| Compound | Symmetry | System | Method | Volume per atom [Å³/atom] |
|---|---|---|---|---|
| Co$_{5}$W | #65 | -1.2% biaxial strain in the (001) plane | PBEsol | 10.8 |